compound	space group	system	functional	remark	result
one Nb atom on suspended graphene with a V2 defect whose 4 dangling-bond atoms are exchanged alternately for N and O	-	TS for passing through the sheet	r2SCAN+rVV10	-	vertical distance from the sheet midplane 0.46 angstrom; Bader charge of Nb 1.83 e; r_min(Nb–O) 1.84 angstrom; r_min(Nb–N) 2.07 angstrom; r_min(Nb–C) 2.25 angstrom; structural deformation energy of the sheet 5.47 eV
shorted FeCAP made of (001)-oriented Pca21 ZrO2 and Mo(110) electrodes	-	8 cation planes thick, bcc Mo strained to fit the film, abrupt single-domain model, polarization counted from cubic fluorite, with 1/2 O added for each outermost cation at its top interface, at the top electrode	PBEsol on r2SCAN+rVV10 geometries	the same calculation in r2SCAN+rVV10 missed its lab check; includes any change in the interface's bonding	change in electron Schottky barrier height on polarization reversal (P away from minus toward the electrode) -0.11 eV
amorphous InGaO_x (In/Ga = 2/1)	-	Ga atom (neighbours O at 1.94, 1.95, 1.98, 1.98 and 1.99 Å; H at 1.83 Å; nearest metal In at 2.86 Å; 1.83 Å from the defect) at an O vacancy holding one H (charge +1; as H on metal; the missing O was bonded to 2 In and 1 Ga; nearest metals In at 1.9 Å, Ga at 2.0 Å, In at 2.5 Å, In at 3.4 Å and In at 3.4 Å)	HSE06 on r2SCAN geometries	such values missed their lab check; a learned potential made the glass	nuclear quadrupole coupling constant C_Q of ⁷¹Ga -7.4 MHz; η (EFG) 0.67
the reaction WO2Cl2* → WOCl2* + O* on Si-terminated tetragonal WSi2(112) precovered with 18.5 W per nm²	-	1.24 nm² cell	optB88-vdW//rev-vdW-DF2	the same calculation in rev-vdW-DF2 missed its lab check on clean surfaces' barriers; the barrier may be too high, as the path starts above the reactants' lowest state; the surface itself rearranges; the layer is metastable; only an estimate, as no saddle converged; the clean surface's value is doubtful; further bonds break past the saddle	transition-state energy relative to that on the clean surface, both referenced to the gas phase -4.64 eV
TMS-silylated amorphous SiO2 with 2.1 O-SiMe3 and 2.1 OH per nm²	-	C atom (in C6H10; bonded to 2 H and 2 C; one of 2 alike) of reacted 3-hexyne (turned into C7H13 (with CH3 from the slab, on Si)), adsorbed at a surface density of 0.69 × 10¹⁴ per cm²	HSE06 ΔSCF on r2SCAN+rVV10 geometries	not checked against measurements; one small patch, and a learned potential made the glass; the surface is metastable, as it has a lower form; other products may be lower	core-level C 1s binding-energy shift (relative to C bonded to 2 H and 2 C in gaseous hexyne) -1.69 eV
diffusion of the pair of substitutional Cl and a vacancy on N sites along the Σ3 (111)[1-10] symmetric tilt grain boundary in rock-salt TiN	-	-	r²SCAN	not checked against measurements	defect segregation energy with respect to bulk TiN (negative = bound) -0.63 eV
bare, unpassivated (0001) surface of the α polymorph of Al2O3	-	C atom (bonded to 3 H and C; one of 2 alike) of intact adsorbed HNEt2, adsorbed at a surface density of 0.73 × 10¹⁴ per cm²	r2SCAN ΔSCF on r2SCAN+rVV10 geometries	not checked against measurements	core-level C 1s binding-energy shift (relative to C bonded to 3 H and C in gaseous HNEt2) -0.32 eV; initial-state part of the C 1s shift (relative to C bonded to 3 H and C in gaseous HNEt2) 0.59 eV; final-state (screening) part of the C 1s shift (relative to C bonded to 3 H and C in gaseous HNEt2) -0.91 eV
F interstitial in low-density amorphous InGaZnO4 (5.53 g/cm³)	-	charge -1, as a fluoride ion, with F bonded to Ga at 2.03 Å, Zn at 2.27 Å, In at 2.58 Å	r²SCAN	a learned potential made the glass	ω_max of the defect (harmonic, host fixed) 309 cm^-1; Bader charge q_Bader of that F -0.81 e
amorphous GaZnO_x (Ga/Zn = 1/5)	-	Zn atom (bonded to 4 O at 1.94 to 2.13 Å) (the lower in coupling of 2 such), undefected host, quenched structure no. 3	HSE06 on r2SCAN geometries	such values missed their lab check; a learned potential made the glass	C_Q (e²qQ/h) of ⁶⁷Zn 28.7 MHz
tetragonal (P42/nmc) ZrO2 with Ca on 6.25% of the cation sites and compensating vacancies on 3.12% of the O sites	-	clamped to the polar phase's (111) plane at 0% biaxial strain, in its own lowest orientation, one quasi-random Zr30Ca2O62 cell	r2SCAN+rVV10	-	mean net Bader charge of Ca 1.60 e; mean net Bader charge of Zr 2.69 e; mean net Bader charge of O -1.35 e
fluorinated hexagonal (wurtzite) ZnO(10-10) with a surface F density of 11.9 nm⁻²	-	O atom (bonded to Ru; one of 3 alike) of intact adsorbed RuO4, adsorbed at a surface density of 0.75 × 10¹⁴ per cm²	r2SCAN+rVV10	the surface is metastable, as it has a lower form	d(O–Ru) 1.67 angstrom; height along the surface normal, measured from the adsorbate-free slab's topmost heavy atom 2.0 angstrom
beta-Ga2O3	C2/m	Al on Ga's site next to interstitial O, charge 0, at a 6-fold site of Ga and a 3-fold site of O, C1 symmetry	HSE06 at r2SCAN's lattice	-	length of the defect's O-O bond from a single-k-point calculation in a supercell of 80 sites 1.424 angstrom; Al–O separation averaged over 4 neighbours of the defect's aluminum atom (80-site supercell, single-k-point sampling) 1.882 angstrom
bare Al(111)	-	Ta atom (in Cl4Ta; bonded to 4 Cl, and to 4 Al of the surface) of the adsorbed product of the step TaCl5 → TaCl4* + Cl*, coverage 0.91 per nm²	r2SCAN ΔSCF on r2SCAN+rVV10 geometries	its lab check passed, but had no case like this; its calibration, in a metal, may not carry over; the product may have lower forms; less sure for a transition metal in a compound	EB(Ta 4f7/2) (EF = 0, calibrated to one experimental line) 23.86 eV
amorphous InGaO_x (In/Ga = 3/1)	-	Ga atom (with a share of the trapped electrons; neighbours O at 1.86, 1.91 and 2.00 Å; nearest metal In at 2.85 Å; 3.43 Å from the defect) at an O vacancy holding one H (charge -1; as H on metal; the missing O was bonded to 2 In and 2 Ga; nearest metals Ga at 1.8 Å, In at 2.3 Å, In at 2.6 Å, Ga at 3.4 Å and Ga at 3.5 Å)	r2SCAN ΔSCF	not checked against measurements; a learned potential made the glass; the structure isn't a minimum in HSE06; it may ionize in a larger cell; metals trap two of the electrons, and in HSE06 such forms are almost never as stable as charge +1; includes a lasting rearrangement of the glass; without the cell's charged background, about 0.2 eV higher per unit of positive charge	core-electron binding energy shift ΔCEBE of Ga 2p from the Ga mean in the defect-free film -0.77 eV
elementary step CH3OH* → CH3O* + H* on CH2CHCHCH2-covered Mo(110) with 1.8 preadsorbed CH2CHCHCH2 per nm²	-	slab cell with a surface area of 1.12 nm²	optB88-vdW//rev-vdW-DF2	the same calculation in rev-vdW-DF2 missed its lab check on clean surfaces' barriers; the layer has a lower arrangement that the search missed; any barrier to entering the layer is left out	ETS relative to the gas-phase reactant -0.61 eV
amorphous GaZnO_x (Ga/Zn = 2/1)	-	12 O atoms (those within 4 Å of the defect) at an O vacancy (charge +2; the missing O was bonded to 3 Ga; nearest metals Ga at 2.7 Å, Ga at 2.7 Å, Ga at 3.3 Å, Zn at 3.3 Å and Ga at 3.3 Å)	r²SCAN	not checked against measurements; a learned potential made the glass; without the cell's charged background, about 0.2 eV higher per unit of positive charge	average initial-state O 1s core-level binding energy shift relative to the same atoms in the defect-free structure -0.04 eV
A-lanthanum oxide	-	Zr-on-La substitution neighboring an interstitial H atom, minimum-energy configuration at every charge state	r²SCAN	not checked against measurements	minimum principal component of the elastic dipole tensor for q = 0 (positive = expansive) -3.8 eV; P2 (q = 0), elastic dipole tensor eigenvalue with P1 ≤ P2 ≤ P3 (positive for expansion) -1.3 eV; largest eigenvalue of the defect force-dipole tensor at charge 0 (positive when the defect expands the lattice) 3.2 eV
clean W(110)	-	C atom (in C5H5; bonded to H and 2 C, and to 2 W of the surface) of the adsorbed product of the step CoCp2 → Co(C5H5)* + C5H5*, adsorbed at a surface density of 0.88 × 10¹⁴ per cm²	RPBE ΔSCF on r2SCAN+rVV10 geometries	its lab check passed, but had no case like this; the product may have lower forms	EB(C 1s) (EF = 0, calibrated to one experimental line) 284.30 eV
the aqueous cleavage of the Zr-O bond of Zr(OH)3-OZr(OH)3 (a cluster model of ZrO2) by H3PO4	-	4 further explicit waters, etchant at 1 mol/L, an alternative to the lowest path found, a path on which the metal first binds the new group	r2SCAN-D4/SMD//B3LYP-D4	this method missed its lab check; the metal has fewer neighbors than in many solids, so may react far more easily than its film; the metal may hold too few waters; ωB97M-V's barriers on metals are below measured ones; forms with a further bridge, which can be much lower, were left out	free energy of activation ΔG_act (25 °C, max. rise from reactants or any prior minimum) 56.3 kJ/mol
additional B atom in a-Ta4N5	-	ensemble average over cells, tunneling effects ignored	r2SCAN + harmonic transition-state theory	not checked against measurements; a most stable site has a host atom moved to another place, and a lower one may have been missed; the chain of hops may not join up in DFT; for H in metallic glasses such barriers are mostly above the measured ones; a learned potential made the glass; may be off by several orders of magnitude	base-10 logarithm of the diffusivity in m²/s at 25 °C -57.3; base-10 logarithm of the diffusivity in m²/s at 100 °C -47.1; base-10 logarithm of the diffusivity in m²/s at 400 °C -29.0
cubic aluminum arsenide	-	Ga hopping between interstitial positions, path: the lowest for long-range travel, charge +1	r²SCAN	not checked against measurements	migration barrier 1.36 eV; ΔVm (> 0 if the migration barrier rises under compression) 8.5 Å³; dE_m/dε for in-plane biaxial strain, (001) plane (ε > 0 in tension, min. over orientations) -50 meV/%; highest slope of migration energy vs. tensile biaxial strain in the (001) plane among hop orientations -26 meV/%; smallest signed change in migration barrier per unit tensile strain over all orientations, uniaxial stress along [110] -91 meV/%; maximum strain derivative of the migration barrier over orientations, uniaxial stress along [110] (tensile strain positive) 42 meV/%
Si-H/NH-terminated β-Si3N4(0001) at 6.0 and 6.0 nm⁻² respectively	-	etch step (*N)2(*NH)SiH + H2O(g) → (*N)(*NH)SiH(OH) + *NH (H2O breaking the Si-N back bond (to *N)), A_cell = 1.50 nm²	transition-state theory on HSE06-D3(BJ)//r2SCAN+rVV10 with a CCSD(T) cluster correction	r2SCAN+rVV10 missed its lab check on barriers	common logarithm of the rate in s⁻¹ per empty site for crossing the barrier from the gas at 1 Torr and 25 °C -18.8; common logarithm of the rate in s⁻¹ per empty site for crossing the barrier from the gas at 1 Torr and 250 °C -10.0; common logarithm of the rate in s⁻¹ per empty site for crossing the barrier from the gas at 1 Torr and 600 °C -5.2; log10(k/s⁻¹) for barrier crossing from the adsorbed state at 25 °C -13.6; log10(k/s⁻¹) for barrier crossing from the adsorbed state at 250 °C -2.8; log10(k/s⁻¹) for barrier crossing from the adsorbed state at 600 °C 3.0
TaSi2	P6222	Pd migration by the vacancy mechanism, on Ta's site, paired with a vacancy of Ta	PBEsol on r2SCAN geometries	the same calculation in r2SCAN missed its lab check; an upper bound	activation energy of diffusion at a fixed vacancy concentration 5.27 eV
SiH2I2* scission to SiHI2* + H* on Si-terminated PtSi (011) (axis convention b < a < c) precovered by 17.7 Pt nm⁻²	-	slab cell with a surface area of 1.58 nm²	harmonic transition-state theory on RPBE//rev-vdW-DF2	the saddle is mainly another motion than the bond's breaking	base-10 logarithm of the reactive sticking coefficient at 300 °C -4.7
interstitial carbon close to the interface of Al2O3 with the (0001) face of 4H-SiC	-	interface 2, 4H-SiC(000-1) (C face) against a-Al2O3, site 0.6 Å into the Al2O3, nearest neighbours 1 C + 1 O for charge +2 and 1 Al + 1 C + 1 O for charge -4	HSE	one site in one model; a metastable level; this method missed its lab check	Et − Ev (+2/+1), 4H-SiC 0.78 eV; +2/+1 defect level measured down from the conduction-band bottom of 4H-SiC 2.35 eV; trap energy ET − EV for the +2/+1 transition, with respect to the a-Al2O3 valence band 3.17 eV; (+2/+1) charge transition level below the CBM of amorphous Al2O3 2.27 eV
amorphous In-Ga oxide (In:Ga = 1:2)	-	Ga atom (bonded to 5 O; 3.16 Å from the defect) at interstitial H (charge -1; as a hydroxyl; nearest metals Ga at 2.4 Å, In at 2.7 Å, Ga at 2.8 Å, Ga at 3.1 Å and Ga at 3.2 Å)	r²SCAN	not checked against measurements; a learned potential made the glass; metals trap two of the electrons, and in HSE06 such forms are almost never as stable as charge +1; includes a lasting rearrangement of the glass; without the cell's charged background, about 0.2 eV higher per unit of positive charge; with the core hole its sign may differ	Ga 1s binding energy shift in the initial-state approximation, relative to the Ga mean in the pristine film 0.19 eV; initial-state Ga 1s core-level shift (CLS) from the same atom's binding energy in the pristine structure 0.08 eV
RhSi (rhodium silicide)	Pnma	Nb hopping between interstitial positions, lattice parameters b < a < c	r²SCAN	not checked against measurements	energy barrier for migration parallel to [010] 1.17 eV; migration barrier in all three dimensions 1.57 eV; dissolution energy of Nb at the rate-limiting saddle point (reference: bulk niobium) 4.92 eV; true interstitial energy above the ground-state configuration on a host lattice site 0.52 eV; direct interstitial hopping barrier (no intermediate substitutional configuration) 0.65 eV
HfZrO4 (HZO)	Pc	W-on-Hf substitution neighboring an Y-on-Zr substitution, polar orthorhombic phase, Hf and Zr in alternate (001) planes, charge -1, spin 1, about C1 symmetry, nucleus: O with 1 W at 2.08 Å, 2 Zr at 2.14 to 2.25 Å and 1 Hf at 2.26 Å, 2.08 Å from the atom with the most spin	HSE	-	principal component of A(¹⁷O) with the smallest absolute value 0.01 MHz; ¹⁷O HFC principal value Aii (second largest in magnitude) -3.97 MHz; largest-magnitude principal value of the ¹⁷O hyperfine tensor 6.00 MHz; core contribution to the ¹⁷O Fermi contact term 1.66 MHz
elementary step CH3CH2CHCH2* + * → CH3CHCHCH2* + H* on Ir(100)	-	-	optB88-vdW//rev-vdW-DF2	the same calculation in rev-vdW-DF2 missed its lab check	barrier height from the adsorbed reactant to the transition state 0.38 eV; ETS relative to the gas-phase reactant -1.36 eV
Mo in place of one Si atom 2.3 Å below the Mo/Si-terminated tetragonal MoSi2(110) surface	-	-	r2SCAN+rVV10 on rescaled rev-vdW-DF2 geometries	the same calculation in rev-vdW-DF2 missed its lab check on pure metals	substitution energy of Mo for Si relative to bulk Mo and bulk Si 2.49 eV; impurity segregation energy, E(this site) − E(same site type 4.5 Å deep) -0.82 eV
reaction Hf(N(CH3)2)4(NH)* → Hf(HN(CH3)2)(N(CH3)2)3N* on Hf/N-terminated HfN(100)	-	-	optB88-vdW//rev-vdW-DF2	the same calculation in rev-vdW-DF2 missed its lab check	barrier height from the adsorbed reactant to the transition state 1.61 eV
vitreous HfSiO4	-	reaction Hf-O + CH3OH → Hf-OCH3 + H-O of one molecule with one Hf-O bond, for one reaction site picked to give a low-energy transition state, where O joining 1 Si and 1 Hf at 142° is displaced from Hf bonded to 6 O, breaking a 1.98 Å bond	r2SCAN+rVV10	a learned potential made the glass; other bonds change too	zero-point energy correction to the pre-reaction complex energy (relative to the free gas and the empty glass) 0.13 eV